DFT results

1. trigonal silver aluminum disulfide (P3m1, No. 156), substitutional tantalum on the silver site (TaAg), 1 of 9 replaced: r2SCAN unit cell dimension a 3.514 Å, c 6.917 Å, doped-site bond distance d_avg, averaged over the 4 nearest neighbours 2.561 Å, volume change per atom 0.802 %
2. tetragonal Al3Zn4AgBa2 (P-4m2, No. 115): r2SCAN unit cell dimension a 4.647 Å, c 10.53 Å
3. hexagonal SnAgNb4C2 (P-6m2, No. 187): r2SCAN unit cell dimension a 3.198 Å, c 14.04 Å, mass density 8.310 g cm⁻³, avg. NN distance r_NN 2.379 Å, minimum interatomic distance 2.166 Å
4. hexagonal NbTa2N3 (P6_3/mmc, No. 194), substitutional antimony on the tantalum site (SbTa), 1 of 16 replaced: r2SCAN unit cell dimension a 2.925 Å, c 17.72 Å, doped-site bond distance d_avg, averaged over the 6 nearest neighbours 2.444 Å, volume change per atom 1.500 %
5. Sr3TiCr2O9 (P3m1): PBEsol unit cell dimension a 5.394 Å, c 6.610 Å
6. cubic AlPt3 (Pm-3m, No. 221): r2SCAN unit cell dimension a 3.889 Å, mass density 17.28 g cm⁻³, avg. NN distance r_NN 2.750 Å, mean bond length at the Pt site for 12-fold coordination 2.750 Å; vs experimental value: a = 3.877 Å (L1_2); AlPt3 (phase not stated): density 17.453 g/cm³ (X-ray)
7. trigonal PdRhIr (P-3m1, No. 164): r2SCAN unit cell dimension a 2.719 Å, c 13.36 Å, mass density 15.59 g cm⁻³, avg. NN distance r_NN 2.691 Å, minimum interatomic distance 2.677 Å
8. Hf4Zr2CN5 (C2/m): r2SCAN unit cell dimension a 5.589 Å, unit-cell edge length b 9.701 Å, c 5.595 Å
9. cubic InPd3 (Pm-3m, No. 221), substitutional lutetium on the indium site (LuIn), 1 of 8 replaced: r2SCAN unit cell dimension a 4.005 Å, doped-site bond distance d_avg, averaged over the 12 nearest neighbours 2.849 Å, volume change per atom 0.455 %
10. trigonal Ga3In2NiY3 (P31m, No. 157): r2SCAN unit cell dimension a 7.139 Å, c 4.315 Å
11. TiMoSiC3 (P3m1): r2SCAN unit cell dimension a 3.273 Å, c 15.65 Å
12. monoclinic Cu11CdAs4S12Se4 (Cm, No. 8): r2SCAN unit cell dimension a 13.09 Å, unit-cell edge length b 15.28 Å, c 7.664 Å
13. rhombohedral Al4N2PAs (R3m, No. 160), substitutional mercury on the aluminum site (HgAl) (site 4 of 4), 1 of 16 replaced: r2SCAN unit cell dimension a 3.501 Å, c 35.64 Å, doped-site bond distance d_avg, averaged over the 3 nearest neighbours 2.378 Å, volume change per atom 2.073 %
14. trigonal AgScTe2 (P-3m1, No. 164), substitutional selenium on the tellurium site (SeTe), 12.5% Se doping: HSE06 unit cell dimension a 4.167 Å, c 6.922 Å, doped-site bond distance d_avg, averaged over the 6 nearest neighbours 2.911 Å, volume change per atom -1.916 %
15. FePdNi2B2 (Fmm2): r2SCAN unit cell dimension a 4.384 Å, unit-cell edge length b 7.370 Å, c 7.161 Å, mass density 8.649 g cm⁻³, avg. NN distance r_NN 2.172 Å, mean bond length at the Fe site for 15-fold coordination 2.549 Å
16. Mg2PdO4 (Imma), Ca substituting for Mg (6-fold site), 1 in 16: r2SCAN unit cell dimension a 5.974 Å, unit-cell edge length b 6.065 Å, c 8.561 Å, doped-site bond distance d_avg, averaged over the 6 nearest neighbours 2.249 Å, volume change per atom 1.641 %
17. trigonal MgSr2BaSi2O8 (P-3m1, No. 164), substitutional indium on the silicon site (InSi), 1 of 6 replaced: r2SCAN unit cell dimension a 5.568 Å, c 7.084 Å, doped-site bond distance d_avg, averaged over the 4 nearest neighbours 2.014 Å, volume change per atom 3.237 %
18. NiGa2O4 (I41/amd), Ti substituting for Ga, 1 in 8: PBEsol unit cell dimension a 5.898 Å, c 8.334 Å, doped-site bond distance d_avg, averaged over the 6 nearest neighbours 1.980 Å, volume change per atom 0.652 %
19. tetragonal Hg5Cd2Te7 (I-4m2, No. 119), substitutional indium on the mercury site (InHg) (site 1 of 3), 1 of 10 replaced: r2SCAN unit cell dimension a 4.673 Å, c 46.01 Å, doped-site bond distance d_avg, averaged over the 4 nearest neighbours 2.866 Å, volume change per atom 1.201 %
20. LaNi3Si2 (P63/mmc): r2SCAN unit cell dimension a 3.947 Å, c 13.68 Å, mass density 6.676 g cm⁻³, avg. NN distance r_NN 2.467 Å, minimum interatomic distance 2.291 Å
21. GaAlP2 (P2/m): r2SCAN unit cell dimension a 6.674 Å, unit-cell edge length b 3.855 Å, c 6.834 Å
22. Au2Cu2SnBi (I4mm), Ag substituting for Au (next to 1 Au, 4 Bi, 4 Cu and 1 Sn), 1 in 10: r2SCAN unit cell dimension a 4.242 Å, c 12.80 Å, doped-site bond distance d_avg, averaged over the 10 nearest neighbours 2.879 Å, volume change per atom 0.140 %
23. β-SnLi (I4_1/amd, No. 141): r2SCAN unit cell dimension a 4.433 Å, c 25.72 Å, mass density 4.954 g cm⁻³, avg. NN distance r_NN 2.984 Å, minimum interatomic distance 2.932 Å; vs experimental value: a = 4.387, c = 25.511 Å (β)
24. tetragonal Ru2YGeP (I4mm, No. 107), substitutional nickel on the ruthenium site (NiRu), 1 of 10 replaced: r2SCAN unit cell dimension a 4.084 Å, c 9.834 Å, doped-site bond distance d_avg, averaged over the 4 nearest neighbours 2.378 Å, volume change per atom -0.942 %
25. orthorhombic SnCdO2 (Pmm2, No. 25): r2SCAN+D3(BJ) unit cell dimension a 3.814 Å, unit-cell edge length b 11.09 Å, c 4.776 Å
26. monoclinic Zn6Mg2S7Se (Pm, No. 6), substitutional phosphorus on the sulfur site (PS) (site 1 of 7), 1 of 14 replaced: r2SCAN unit cell dimension a 6.674 Å, unit-cell edge length b 3.880 Å, c 12.82 Å, doped-site bond distance d_avg, averaged over the 4 nearest neighbours 2.381 Å, volume change per atom 0.183 %
27. hexagonal Zr5Si4 (P6_3/mcm, No. 193), substitutional arsenic on the silicon site (AsSi) (13-fold site), 1 of 16 replaced: r2SCAN unit cell dimension a 8.229 Å, c 5.643 Å, doped-site bond distance d_avg, averaged over the 13 nearest neighbours 3.076 Å, volume change per atom 0.017 %
28. scheelite-type calcium molybdenum oxide, substitutional gallium on the molybdenum site (GaMo), 1 of 4 replaced: r2SCAN unit cell dimension a 5.235 Å, c 11.46 Å, doped-site bond distance d_avg, averaged over the 4 nearest neighbours 1.857 Å, volume change per atom 0.550 %
29. Y3PtGa3Sn2 (P31m): r2SCAN unit cell dimension a 7.305 Å, c 4.317 Å
30. chalcopyrite copper aluminium diselenide (I-42d, No. 122), substitutional nickel on the copper site (NiCu), 25% Ni doping: HSE06 unit cell dimension a 5.667 Å, c 10.92 Å, doped-site bond distance d_avg, averaged over the 4 nearest neighbours 2.439 Å, volume change per atom -0.038 %
31. tetragonal Cr2AgScO8 (I-4m2, No. 119), substitutional tungsten on the chromium site (WCr) (site 2 of 2), 1 of 6 replaced: r2SCAN unit cell dimension a 7.011 Å, c 6.146 Å, doped-site bond distance d_avg, averaged over the 4 nearest neighbours 1.776 Å, volume change per atom 2.081 %
32. orthorhombic TiZr2GeO8 (C222, No. 21): r2SCAN unit cell dimension a 5.459 Å, unit-cell edge length b 10.16 Å, c 5.459 Å